Computed values

a-Ta<sub>2</sub>O<sub>5</sub>-ZrO<sub>2</sub>-Al<sub>2</sub>O<sub>3</sub> (molar ratio 50.8:41.3:7.9); r2SCAN+rVV10 (remark: a learned potential made the glass); mean Born charge (Al) 3.27 e; mean Born charge (O) -2.46 e; mean Born charge (Ta) 6.02 e; mean Born charge (Zr) 5.42 e
amorphous Hf55Si45 oxynitride with 8% N; r2SCAN (remark: a learned potential made the glass); static dielectric constant 11.381
a-La<sub>0.46</sub>Si<sub>0.39</sub>Ta<sub>0.15</sub>O<sub>0.94</sub>N<sub>0.6</sub>; a learned potential; density 5.567 g/cm³; number density 67.954 atoms/nm³; mean coordination of the cations 5.658
a-Se<sub>74</sub>In<sub>17</sub>Sn<sub>9</sub>; r2SCAN with HSE06's shift (remark: a learned potential made the glass); refractive index at 1550 nm 3.036
W<sub>57</sub>Si<sub>31</sub>Nb<sub>12</sub> amorphous alloy; r2SCAN (remark: a learned potential made the glass; not converged); thermopower at 300 K -3.1 μV/K
a-HfO<sub>2</sub>-SiO<sub>2</sub>-Al<sub>2</sub>O<sub>3</sub> (molar ratio 47.7:38.6:13.6); r2SCAN+rVV10 (remark: a learned potential made the glass); mean Born charge (Al) 2.91 e; mean Born charge (Hf) 4.60 e; mean Born charge (O) -2.01 e; mean Born charge (Si) 3.42 e
amorphous Zr50Bi28Ti22 oxide; r2SCAN+rVV10 (remark: a learned potential made the glass); mean Born charge (Bi) 4.28 e; mean Born charge (O) -2.62 e; mean Born charge (Ti) 4.83 e; mean Born charge (Zr) 5.23 e
Fe<sub>57</sub>Nb<sub>17</sub>B<sub>15</sub>W<sub>11</sub> amorphous alloy; r2SCAN (remark: a learned potential made the glass); density 9.330 g/cm³; mean coordination 12.22; mean bond length 2.604 Å; formation energy 0.103 eV/atom